First-principles data

compound, system, functional, remark, energy relative to the start at s = 0.04 Å [meV per 8-atom cell], energy relative to the start at s = 0.09 Å [meV per 8-atom cell], energy relative to the start at s = 0.14 Å [meV per 8-atom cell], energy relative to the start at s = 0.2 Å [meV per 8-atom cell], energy relative to the start at s = 0.26 Å [meV per 8-atom cell]
an NbOI2-type monolayer of NbOCl2, "uniform polarization reversal at fixed lattice, s is the path length over all atoms", r2SCAN+rVV10, not checked against measurements, 2.7, 13.0, 20.6, 13.8, 9.0